Computed values

Calculations on an O vacancy (charge +1; the missing O was bonded to 2 Ga and 1 Zn; nearest metals Ga at 1.8 Å, Ga at 2.1 Å, Zn at 2.4 Å, Ga at 2.8 Å and Ga at 3.2 Å) in amorphous ternary oxide containing gallium and zinc in a mole ratio of 5 to 1 with HSE06 on r2SCAN geometries (remark: not checked against measurements; a learned potential made the glass; this form is never the stable one in HSE06) yield an rms width of the whole ESR spectrum from In, Ga and H hyperfine coupling of 104.4 mT, a square root of the second central moment of the full EPR spectrum due to In, Ga and H hyperfine interactions without the nucleus contributing most of 11.2 mT and a PR_spin (fraction of cell, ≈170 atoms) of 0.034.

Calculations on an O vacancy (charge +1; the missing O was bonded to 2 In and 1 Ga; nearest metals In at 1.9 Å, In at 2.0 Å, Ga at 2.1 Å, Ga at 2.9 Å and In at 3.5 Å) in InGaZnO₄ in a low-density amorphous state at 5.24 g/cm³ with LAK on r2SCAN geometries (remark: not checked against measurements; a learned potential made the glass; this form is never the stable one in HSE06) yield an rms width of the whole ESR spectrum from In, Ga and H hyperfine coupling of 270.3 mT, a square root of the second central moment of the full EPR spectrum due to In, Ga and H hyperfine interactions without the nucleus contributing most of 103.6 mT and a PR_spin (fraction of cell, ≈170 atoms) of 0.054.

With HSE06 on r2SCAN geometries, we obtain for an O vacancy (charge +1; the missing O was bonded to 1 Ga and 3 Zn; nearest metals Zn at 1.8 Å, Zn at 2.1 Å, Zn at 2.3 Å, Ga at 2.7 Å and Zn at 2.9 Å) in amorphous In-Ga-Zn oxide (In:Ga:Zn = 1:3:6) (remark: not checked against measurements; a learned potential made the glass; this form is never the stable one in HSE06) an rms width of the whole ESR spectrum from In, Ga and H hyperfine coupling of 3.7 mT, a square root of the second central moment of the full EPR spectrum due to In, Ga and H hyperfine interactions without the nucleus contributing most of 1.4 mT and a PR_spin (fraction of cell, ≈150 atoms) of 0.041.

Calculations on an O vacancy (charge +1; the missing O was bonded to 4 In; nearest metals In at 2.2 Å, In at 2.3 Å, In at 2.3 Å, In at 2.4 Å and In at 3.6 Å) in amorphous ternary oxide containing indium and gallium in a mole ratio of 3 to 1 with DFT (r2SCAN) (remark: not checked against measurements; a learned potential made the glass; it may ionize in a larger cell; this form is never the stable one in HSE06) yield an rms width of the whole ESR spectrum from In, Ga and H hyperfine coupling of 130.6 mT, a square root of the second central moment of the full EPR spectrum due to In, Ga and H hyperfine interactions without the nucleus contributing most of 85.8 mT and a PR_spin (fraction of cell, ≈180 atoms) of 0.138.